Simulation summary

compound; symmetry; case; functional; average nearest-neighbor distance [Å]; ⟨d⟩ from the Hf site to its 6 NNs [Å]
HfO₂ (hafnia); Pa-3; in the unit cell of PtO₂; r2SCAN; 2.009; 2.009